Calculated properties

RPBE-D3//r2SCAN+rVV10 run on AlMe2Cl adsorbed on 4H-SiC(0001), with one H on each top Si atom, coverage 1.02 per nm², intact (remark: not checked against measurements; counts from the monomer, though the vapour can be largely dimers) finished: electronic adsorption energy ΔE_ads, exothermic negative = -0.40 eV
ωB97M-V//r2SCAN+rVV10 run on CF2 adsorbed on AlN(0001), with NH2 on three in four of the top Al atoms and NH3 on the rest, coverage 1.00 per nm², intact (remark: not checked against measurements; the slab has an unscreened polarization field; at best metastable, as a reacted form is lower in r2SCAN+rVV10) finished: electronic adsorption energy ΔE_ads, exothermic negative = -0.14 eV
rev-vdW-DF2 run on AlMe2F adsorbed on bare Cu(111), coverage 1.14 per nm², intact (remark: the same calculation in r2SCAN+rVV10 missed its lab check; counts from the monomer, though the vapour can be largely dimers) finished: electronic adsorption energy ΔE_ads, exothermic negative = -0.75 eV
vdW-DF2 run on CH3F on O-precovered Ir(111) (quarter monolayer, fcc hollows, 2×2 periodicity), coverage 0.98 per nm², intact (remark: not checked against measurements) finished: electronic adsorption energy ΔE_ads, exothermic negative = -0.33 eV